First-principles data

* Pca2₁ ZrO2 with 12.5% In on cation sites, compensated by vacancies on 3.12% of O sites, cell relaxed to zero stress, single Zr28In4O62 SQS, all units switched together via the tetragonal structure: r2SCAN meta-GGA (remark: the same calculation in r2SCAN+rVV10 missed its lab check; real films switch at far lower fields) homogeneous-switching coercive field from the path's steepest slope, forward 9.8 MV/cm, backward intrinsic coercive field (maximum-slope estimate from the switching path) 4.9 MV/cm
* AlEt3 adsorbed on Si(111), with one H on each top Si atom, coverage 0.87 per nm², intact: r2SCAN+rVV10 net atoms-in-molecules (Bader) charge on the adsorbate -0.01 e, adsorbate-induced shift of the vacuum level 0.20 eV
* rhodium vacancy diffusion along the Σ3(111)[1-10] STGB in CsCl-structured RhAl: r2SCAN meta-GGA (remark: not checked against measurements) migration barrier along [1-10] 2.12 eV, migration barrier along [11-2] 2.12 eV, migration barrier along the easiest direction, referenced to bulk -1.52 eV, migration barrier in the easiest direction minus the bulk's, plus the segregation energy -1.74 eV
* polar orthorhombic (Pca2_1) HfO2, Y on 12.5% of cation sites, Si on 6.25% of cation sites, compensating O vacancies on 3.12% of O sites, no applied stress, one SQS realization with cell contents Hf26Y4Si2O62: r2SCAN meta-GGA (remark: not checked against measurements; the polar phase is strongly distorted) VRH bulk modulus 134 GPa, modulus of rigidity (Hill average) 72 GPa
* rhombohedral Bi2Te3, As substituting for Bi (As(Bi)), chemical potentials referenced to the elemental phases: HSE06 hybrid DFT (remark: not checked against measurements) ΔH_f (E_F = E_VBM + E_g/2) 0.83 eV, most stable charge state with the Fermi level at midgap 0.00 e, energy of formation for net charge 0 with the electron chemical potential at the VBM 0.83 eV
* amorphous SiO2 after drying, with exposed, strained Si and a free OH coverage of 1.4 per nm², reaction SiH3Cl → SiH3* + Cl* (opening one of the surface's Si-O bonds), 10 Pa gas pressure, 1.45 nm² cell: transition-state theory on HSE06-D3(BJ)//r2SCAN+rVV10 (remark: r2SCAN+rVV10 missed its lab check on sticking probabilities; an unconfirmed saddle; one patch of a glass that a learned potential made; the product can fall back, so it assumes a further step that takes 1 s; the slab has a lower form; with estimated vibrations) log10 of the site-normalised net rate (s⁻¹) at 150 °C, parallel reactions not considered 2.1, log10 of the site-normalised net rate (s⁻¹) at 250 °C, parallel reactions not considered 0.0, log10 of the site-normalised net rate (s⁻¹) at 350 °C, parallel reactions not considered -2.0, log10 of the site-normalised net rate (s⁻¹) at 450 °C, parallel reactions not considered -3.5
* reaction TaCp(CO)4* → Ta(cyclo[CCHCHCHCH])(CO)4* + H* on Si-terminated TaSi2(10-12): rev-vdW-DF2 (remark: this method missed its lab check; the surface itself rearranges) transition-state energy relative to the adsorbed reactant 0.97 eV, E_TS − E(gas-phase reactant) -0.22 eV
* wurtzite BeO, P substituting for O (P(O)), charge state q = 0, spin S = 1/2, defect density 1×10²⁰ cm⁻³: HSE06 (partly with r2SCAN force constants) + T-matrix and Boltzmann transport (remark: the same calculation in r2SCAN missed its lab check; leaves out scattering by the defect's spin or reorientation; the change in the bonds probably reaches beyond the atoms calculated; from a small supercell, whose images affect the defect strongly) 300 K lattice thermal conductivity k_⊥c 144 W/mK, κ_ph(300 K) along c 161 W/mK
* InP (F-43m) with Se on 6.25% of the P sites (1.2×10²¹ cm⁻³), periodic array of neutral dopants, at the undoped r2SCAN+rVV10 lattice: r2SCAN meta-GGA (remark: the same calculation in HSE06 missed its lab check) spin–orbit coupling (SOC) correction to the optical mass for rigid-band filling of the pure host to the same electron density 0.0 %
* amorphous InGaZnO4 of low density (4.75 g/cm³), O atom (bonded to 1 Ga and 2 Zn; 3.62 Å from the defect) at an O vacancy (charge +2; the missing O was bonded to 1 In and 2 Ga; nearest metals In at 2.5 Å, Ga at 2.6 Å, Ga at 2.8 Å, Zn at 3.3 Å and Zn at 3.3 Å): r2SCAN meta-GGA (remark: not checked against measurements; a learned potential made the glass; without the cell's charged background, about 0.2 eV higher per unit of positive charge; with the core hole its sign may differ) initial-state oxygen 1s core-electron binding energy minus its mean value in the film without defects 0.75 eV, O 1s BE shift (initial state only, same atom, defective minus pristine) 0.17 eV
* L10 PdCd, at the r2SCAN equilibrium geometry: r2SCAN + Boltzmann transport with a constant mean free path (remark: this method missed its lab check; the mean Hall coefficient's sign depends on the scattering that is assumed; the bands' parts of the mean Hall coefficient nearly cancel, so unequal scattering could change even its sign) normal Hall coefficient at 295 K (low field along a, negative for n-type conduction) -0.440 ×10⁻¹⁰ m³/C, weak-field ordinary Hall constant at 295 K for a c-axis field (positive if hole-like) 0.817 ×10⁻¹⁰ m³/C, ordinary Hall coefficient R_0 in the weak-field limit at 295 K, averaged over directions (negative for electron-like carriers) -0.021 ×10⁻¹⁰ m³/C
* amorphous InGaZnO_x (In/Ga/Zn molar ratio 2/1/1), Zn atom (bonded to 4 O; 2.53 Å from the defect) at interstitial H (charge -1; as a hydroxyl; nearest metals In at 2.5 Å, Zn at 2.5 Å, In at 2.6 Å, In at 2.6 Å and Zn at 2.7 Å): HSE06 on r2SCAN geometries (remark: such values missed their lab check; a learned potential made the glass; metals trap two of the electrons, and in HSE06 such forms are almost never as stable as charge +1) zinc-67 quadrupolar coupling C_Q 22.5 MHz